Computed values

Formula & Space group & Functional & Average nearest-neighbor distance at the 2-coordinate Al site [Å] \\
\hline
Al2P3 & C2/m & DFT (PBEsol) & 2.499 \\